DFT results

A Ga atom (bonded to 4 O; 2.31 Å from the defect) at interstitial H (charge -1; as a hydroxyl; nearest metals Ga at 2.3 Å, Ga at 2.5 Å, Ga at 2.6 Å, Ga at 2.7 Å and Ga at 2.7 Å) in amorphous In-Ga oxide (In:Ga = 1:5) was studied in r²SCAN (remark: such values missed their lab check; a learned potential made the glass; metals trap two of the electrons, and in HSE06 such forms are almost never as stable as charge +1; includes a lasting rearrangement of the glass), where its NQCC C_Q for Ga-71 equals -22.2 MHz and its EFG tensor asymmetry equals 0.36.